Calculations on Ge_3≡Ge• with added NH2 near the interface of GeO2 on Ge(001) (Ge side of interface 1, d = 0.8 Å) with DFT-r2SCAN (remark: one site in one model; this method missed its lab check) yield a bond length N-H (q = 0) of 1.016 angstrom, a harmonic ν(N-H) at charge state 0 of 3503 cm^-1, an anharmonic N–H stretch-mode frequency at charge state 0 of 3358 cm^-1, a harmonic vibrational frequency of the N-D stretch, charge 0 of 2560 cm^-1 and an anharmonic N-D stretch wavenumber at charge state 0 of 2482 cm^-1.